First-principles data

Within HSE06, of the electrons alone, at long wavelengths, CeGeO4 (space group I41/amd) is found to have a refractive index of 2.102 and an optical anisotropy Δn of 0.021.

Sr2Hf7O16 (space group R-3) was studied in PBE0, of the electrons alone, at long wavelengths, where its refractive index equals 1.996 and its optical anisotropy Δn equals 0.024.

Within r2SCAN, of the electrons alone, at long wavelengths, AgCd2InS4 (space group Pmn21) is found to have a refractive index of 2.417 and an optical anisotropy Δn of 0.022.

GdBiTe3 (space group R3m) was studied in PBEsol, on the structure from r2SCAN+rVV10, of the electrons alone, at long wavelengths, where its refractive index equals 3.978 and its optical anisotropy Δn equals 0.602.

Within HSEsol, of the electrons alone, at long wavelengths, rock-salt BaO (space group Fm-3m) is found to have a refractive index of 1.932 and an optical anisotropy Δn of 0.000. Experiment gives BaO (Fm-3m) a refractive index of 1.98 (at 589 nm, made by fusion).

CaHfN2 (space group R-3m) was studied in r2SCAN, of the electrons alone, at long wavelengths, where its refractive index equals 2.845 and its optical anisotropy Δn equals 0.262.

Within HSE06, of the electrons alone, at long wavelengths, YBiO3 (space group R3c) is found to have a refractive index of 2.069 and an optical anisotropy Δn of 0.025.

Within r2SCAN, of the electrons alone, at long wavelengths, LiSc(SeO4)2 (space group I-4) is found to have a refractive index of 1.936 and an optical anisotropy Δn of 0.055.

beta-Cs3Sb2Cl9 was studied in r2SCAN, of the electrons alone, at long wavelengths, where its refractive index equals 1.916 and its optical anisotropy Δn equals 0.021.

Within r2SCAN, of the electrons alone, at long wavelengths, Al2Si2O7 (space group C2/c) is found to have a refractive index of 1.646 and an optical anisotropy Δn of 0.014. Experimentally, Al2Si2O7 (high-pressure phase) has a refractive index of 1.757 (at 589 nm, mean index, synthesised above about 100 kbar, possible OH content).

Within HSE06, on the structure from r2SCAN, of the electrons alone, at long wavelengths, Be15FeO16 (space group Cm) is found to have a refractive index of 1.749 and an optical anisotropy Δn of 0.023.